With r2SCAN meta-GGA, we obtain for a sheet of HfSnS2Se2 (+3% biaxial strain in its plane) (remark: doubtful) an EA of 6.1 eV.
Calculations on a sheet of Sb2S3 (+2.4% uniaxial strain along a shortest lattice vector) with HSE06@PBE yield an EA of 5.0 eV.
With LAK, we obtain for a two-dimensional structure of WMoO₆ (+1.5% equibiaxial in-plane strain) (remark: doubtful) an EA of 7.8 eV.
Calculations on a two-dimensional structure of ZrSSe with DFT-LDA yield an EA of 5.6 eV.
With PBE+D3(BJ)-ATM+SOC, we obtain for a two-dimensional structure of GeSSe (+2% equibiaxial in-plane strain) (remark: doubtful) an EA of 6.0 eV.
With RPBE+D3, we obtain for a two-dimensional structure of BiSb₃Te₆ an EA of 4.0 eV.
Calculations on a two-dimensional structure of SnBrI (cell parameters taken from PbBrI) with DFT (PBEsol) (remark: doubtful) yield an EA of 4.3 eV.
Calculations on a two-dimensional structure of P₂Te₂S with r2SCAN meta-GGA yield an EA of 3.8 eV.
Calculations on a two-dimensional structure of CrPCl (+3% in-plane uniaxial strain perpendicular to the shortest lattice vector, other dimensions fixed) with DFT (PBEsol) (remark: doubtful) yield an EA of 5.4 eV.
With revTPSS, we obtain for a two-dimensional structure of BiAsSe₂Te an EA of 4.8 eV.
With rSCAN, we obtain for a two-dimensional structure of Sn₃PbO₄ (in-plane uniaxial ε = +1.6%, ⊥ shortest lattice translation) (remark: doubtful) an EA of 2.7 eV.
Calculations on a two-dimensional structure of Sb₂SeTe₂ with SCAN (remark: doubtful) yield an EA of 4.8 eV.